Simulation summary

Task: estimate the r²SCAN result for Zr5Sb3O (P63/mcm).
Answer: volumetric mass density 7.87 g/cc, energy above the convex hull of competing phases 83 meV/atom, crystal binding energy relative to isolated atoms 5.55 eV/atom and DOS(EF) 0.41 per eV per atom